Simulation summary

HSE06 (relaxed in HSE06) predicts that interstitial O in amorphous In-Ga-Zn oxide (In:Ga:Zn = 5:1:3) (remark: a learned potential made the glass; not checked against measurements; it may sooner change its charge at most sites; a lower hop is often missed) has a standard deviation over sites of the lowest single-hop barrier (charge -2, the spare oxide ion moves on) of 0.20 eV and a standard deviation over sites of the lowest single-hop barrier (charge 0, the O-O bond passes to another pair of O) of 0.27 eV.

r²SCAN gives F on O's site in amorphous In-Zn oxide (In:Zn = 1:3) (remark: a learned potential made the glass; not checked against measurements; a lower hop is often missed; one hop doesn't show how mobile it is) a standard deviation over sites of the lowest single-hop barrier for F migration, charge +1 of 0.47 eV.

DD-PBE0 gives interstitial H in amorphous InGaZnO4 of low density (5.53 g/cm³) (remark: a learned potential made the glass; not checked against measurements; in r2SCAN it would probably ionise first at some sites) a site-to-site standard deviation of the lowest H hopping barrier, metal-to-metal hops, q = -1 of 0.35 eV.